Task: estimate the PBEsol result for CoPd in R-3m (biaxial ε∥ = -1.5%, (10-10) plane).
Answer: mean atomic volume 13 Å^3/atom

Q: What does SCAN give for cesium sodium bismuth chloride in P4/mmm (under 8 GPa pressure)?
A: The calculated minimum direct band gap is 2.059 eV.

Task: estimate the PBE+U result for Zr2Ni3O8 in C2/c.
Answer: cell parameter a 20.13 angstrom, lattice parameter b 5.597 angstrom, cell length c 5.142 angstrom and conventional unit cell angle β 97.50 °

Q: What does PBE give for RhCoAl2 in P4/mmm (uniaxial [100] strain of -1.5%)?
A: The mean atomic volume is 13 Å^3/atom.

Q: What does PBEsol give for InGaAsN in I212121?
A: The mean atomic volume is 18 Å^3/atom.

Task: estimate the rSCAN result for Rb2Mg5Sn3 in I4/mmm (remark: doubtful).
Answer: mean density of states in a window of roughly ±0.2 eV centred on EF 0.210 states/eV per atom

Q: What does r2SCAN give for LiZn2O3 in C2/c (uniaxial [010] strain of -2.4%)?
A: The mean atomic volume is 9 Å^3/atom.

Q: What does PBEsol give for niobium nitride in F-43m (lattice fixed to that of HfN)?
A: The mean density of states in a window of roughly ±0.2 eV centred on EF is 0.778 states/eV per atom.

Task: estimate the PBEsol result for InAlN2 in P4/mmm.
Answer: density 6.597 g/cc, mean nearest-neighbor separation 2.202 angstrom, cell parameter a 3.115 angstrom, cell length c 4.406 angstrom and mean In-site bond distance (CN = 6) 2.203 angstrom

Task: estimate the PBE+D3(BJ) result for Hf2ZrSe3Te3 in Cm (uniaxial [010] strain of +1%).
Answer: cell parameter a 19.75 angstrom, lattice parameter b 3.835 angstrom, cell length c 6.390 angstrom, density 7.330 g/cc, mean nearest-neighbor separation 2.734 angstrom and shortest Hf–X distance (X in the first shell) 2.658 angstrom

Q: What does LDA give for Mo2Ni3P in P63/mmc (biaxial ε∥ = -2.25%, (10-10) plane)?
A: The mean density of states in a window of roughly ±0.4 eV centred on EF is 0.816 states/eV per atom.

Q: What does r2SCAN give for MgZnO2 in R-3m (remark: doubtful: it includes the strain energy of another functional's geometry)?
A: The energy relative to the Cmmm phase (form 1) is -42.53 meV/atom.

Task: estimate the MACE-MPA-0 (machine-learned potential) result for Ba2TiSnO6 in P4/mmm (biaxial ε∥ = -2%, (110) plane).
Answer: mean atomic volume 13 Å^3/atom

Q: What does PBE+D3(BJ) give for 1T-tantalum disulfide (under 2 GPa pressure)?
A: The wavenumber of the lowest-lying optical phonon at the Brillouin zone centre (negative if imaginary) is 235.6 1/cm.

Q: What does PBE give for Ru4Ge3Sn in R3?
A: The mean atomic volume is 15 Å^3/atom.

Q: What does HSE06@PBE give for InTaCl8 in P2 (+1.5% (010) biaxial strain, out-of-plane dimension fixed)?
A: The calculated energy band gap is 4.2 eV.